First-principles data

formula; space group; method; remark; Au2AgZn–Au2AgCd mixing energy (P4/mmm endmembers as reference) [meV/atom]
Au4Ag2ZnCd; I4/mmm; PET-MAD-S 1.6 (machine-learned potential); doubtful: the cell and its end members may not have kept one structure; 21.12